Simulation summary

crystal & space group & system & functional & D(E) averaged from about 0.2 eV below to about 0.2 eV above E$_F$ [states/eV per atom] & mean Fermi speed [10⁵ m/s] \\
\hline
HgS (mercuric sulfide) & #225 & keeping the PbS lattice & DFT (LDA) & 0.622 & 4.623 \\